Simulation summary

Crystal & Space group & System & Method & avg. in-plane stress (+ = tension) [GPa] \\
\hline
BaNiO2 & Cmcm & +1.6% biaxial strain in the (100) plane & DFT (r2SCAN) & 2.873 \\
Hf2Zr3N4 & P-3m1 & +1.5% biaxial strain in the (0001) plane & DFT (r2SCAN) & 6.362 \\